First-principles data

According to r2SCAN meta-GGA, GaZn$_5$Rh$_2$ (Pbam, no. 55) has a volume of 13.6 Å³ per atom. According to r2SCAN meta-GGA, W$_3$TiTl$_2$O$_{12}$ (R-3m, no. 166) has a hole mass (in the ab plane) of 3.2 m_e and a hole mass (along c) of 1.6 m_e.